Simulation summary

With PET-MAD-S 1.6 (machine-learned potential), we obtain for ordered Si0.5Ge0.25Sn0.25 (#115) (-0.5% (110) biaxial strain) a lowest optical phonon at the zone centre (negative if imaginary) of 86.27 cm⁻¹.

With SevenNet-l3i5 (machine-learned potential), we obtain for B2CoHf (#119) (remark: doubtful: it relaxed to a cell whose proportions differ from the given one's by over 8%) a volume of 10.4 Å³ per atom.